monoclinic (P21/c) HfO2 with Ce on 12.5% of the cation sites, with the dopants clustered on neighbouring sites, stress-free, Hf28Ce4O64 cell | r2SCAN+rVV10 | monoclinic angle: 98.9 degrees | volume per cation site: 35.32 Å³
6.25% Ge-substituted monoclinic ZrO2, P21/c, with dopant layers occupying successive neighbouring cation planes perpendicular to c of the polar phase, Zr30Ge2O64 periodic cell, no epitaxial constraint, relaxed lattice | r2SCAN+rVV10 | monoclinic angle: 98.8 degrees | volume per cation site: 34.90 Å³
Sn-substituted Hf0.5Zr0.5O2 (monoclinic, P21/c) with a Sn cation fraction of 18.8%, fully relaxed Hf13Zr13Sn6O64 supercell, one special quasi-random structure | r2SCAN+rVV10 | monoclinic angle: 98.4 degrees | volume per cation site: 34.84 Å³
monoclinic (P21/c) ZrO2 with Ge on 25% of the cation sites, stress-free, one quasi-random Zr24Ge8O64 cell | r2SCAN+rVV10 (remark: the monoclinic phase is strongly distorted) | monoclinic angle: 96.3 degrees | volume per cation site: 33.67 Å³
monoclinic (P21/c) ZrO2 with Ce on 6.25% of the cation sites, with the dopants filling adjacent cation planes in turn, normal to the polar phase's b axis, stress-free, Zr30Ce2O64 cell | r2SCAN+rVV10 | monoclinic angle: 98.9 degrees | volume per cation site: 35.45 Å³
monoclinic (P21/c) ZrO2 with Se on 1.56% of the anion sites, Zr32O63Se periodic cell, no epitaxial constraint, relaxed lattice | r2SCAN+rVV10 | monoclinic angle: 98.9 degrees | volume per cation site: 35.20 Å³
monoclinic (P21/c) ZrO2 with Ga on 6.25% of the cation sites and F on 3.12% of the anion sites, stress-free, one quasi-random Zr30Ga2O62F2 cell | r2SCAN+rVV10 | monoclinic angle: 99.0 degrees | volume per cation site: 35.04 Å³
monoclinic ZrO2, space group P21/c, doped with magnesium (3.12% of cation sites) and containing 1.56% compensating oxygen vacancies, fully relaxed Zr31MgO63 supercell, one special quasi-random structure | r2SCAN+rVV10 | monoclinic angle: 99.3 degrees | volume per cation site: 35.05 Å³
monoclinic ZrO2 (P21/c), fully relaxed cell | r2SCAN+rVV10 | monoclinic angle: 99.2 degrees | volume per cation site: 35.04 Å³
monoclinic (P21/c) Hf0.5Zr0.5O2 with Nb on 12.5% of the cation sites and N on 6.25% of the anion sites, stress-free, one quasi-random Hf14Zr14Nb4O60N4 cell | r2SCAN+rVV10 | monoclinic angle: 99.3 degrees | volume per cation site: 34.37 Å³
monoclinic Hf0.5Zr0.5O2, space group P21/c, doped with ytterbium (18.8% of cation sites) and containing 4.69% compensating oxygen vacancies, fully relaxed Hf13Zr13Yb6O61 supercell, one special quasi-random structure | r2SCAN+rVV10 (remark: the monoclinic phase is strongly distorted) | monoclinic angle: 98.4 degrees | volume per cation site: 35.33 Å³